PBEsol on r2SCAN+rVV10 geometries run on unsupported 6-cation-layer HfO2 (100) slab cleaved from the antipolar Pbca phase, orientation given for a 10.0 × 5.2 × 5.0 Å bulk cell, each surface with 1 NH in place of 1 O per 26 Å² (remark: not checked against measurements) finished: surface energy (mean of both faces, relative to the crystal and free NH3 and H2O at 0 K) = 2.66 J m⁻², relative energy ΔE with the bulk m-phase (P21/c) and isolated NH3 and H2O at 0 K as reference states = 770.3 meV per cation, total energy of the corresponding bulk phase relative to the bulk m-phase (P21/c) = 42.3 meV per cation, reaction energy relative to the bare film per O replaced by NH, with NH3 consumed and H2O released (negative if favorable) = 1.170 eV